First-principles data

Q: What does r2SCAN meta-GGA give for substitutional Si on the Ga site at the Ga-core 30° Shockley partial in GaSb (F-43m) (Burgers vector 1/6⟨112⟩, line along ⟨110⟩, glide plane (111), core structure: glide set, with its core atoms paired along the line, one defect per 17.3 Å of line) (remark: this method missed its lab check in Si; includes the potential of a charged line, which depends on the cell)?
A: The Eb to the dislocation (Eb > 0 attractive), EF − E_VBM = 0.09 eV is 0.52 eV and the Eb to the dislocation (Eb > 0 attractive), EF − E_VBM = 0.36 eV is 0.52 eV.